At the rMGGAC level, Pb3S2Se in P-3m1 (remark: doubtful) shows a directionally averaged hole effective mass (harmonic mean) of 0.131 m_0.
According to SevenNet-0 (machine-learned potential), In2GaTe2Se in P-3m1 has a compression modulus of 41 GPa.
At the MS-PBEl level, CdHg2Zn2Se5 in R3m (+3.6% biaxial strain parallel to (0001), zero out-of-plane strain) shows a strain energy of 22.55 meV atom⁻¹ and an average in-plane stress (tensile positive) of 3.468 GPa.
At the r2SCAN meta-GGA level, Ga7P2As4Sb in R3m shows an average volume per atom of 22.8 Å^3/atom.
According to r2SCAN meta-GGA, BeZnTe2 in R3m has an average volume per atom of 25.6 Å^3/atom.
According to r2SCAN meta-GGA, SrBaAgBi in F-43m (remark: doubtful: the gap is so narrow that the bands may be inverted) has a directionally averaged hole effective mass (harmonic mean) of 0.184 m_0.
According to HSE06 hybrid DFT, MgYSc2O in P4/mmm has a calculated bandgap energy of 0.00 eV.
According to r2SCAN meta-GGA, Mg5Zn2O7 in I4/mmm (P = 2.5 GPa) has an average κ_L at room temperature of 21.55 W m⁻¹ K⁻¹, a κ_L (⊥ c, 300 K) of 24.54 W m⁻¹ K⁻¹ and a directionally averaged lattice thermal conductivity at room temperature without isotope scattering of 22.33 W m⁻¹ K⁻¹.